First-principles data

| crystal | system | functional | remark | result |
|---|---|---|---|---|
| a-In-Ga-Zn-O (In:Ga:Zn = 3:1:1) containing an O_i defect | at a site where it rests at charge 0 as a peroxide ion, with O bonded to Zn at 2.00 Å, In at 2.19 Å, In at 2.21 Å, and O bonded to In at 2.33 Å, In at 2.42 Å, Zn at 2.50 Å, In at 2.55 Å, Fermi level at the conduction band minimum, against ½O2 | HSE06 | a learned potential made the glass; not checked against measurements, and a related check on crystals missed; a single hole may be bound too weakly; one site in one model | formation energy of the defect in the -1 charge state 0.46 eV |
| NH2 adsorbed on Ir(111) precovered with 13.6 F per nm² | 1.03 nm² cell | r2SCAN+rVV10//rev-vdW-DF2 | the same calculation in rev-vdW-DF2 missed its lab check on clean surfaces | formation energy relative to NH3(g) and H2(g) -1.40 eV; ΔE_ads relative to the clean surface (positive = weaker adsorption) -0.80 eV |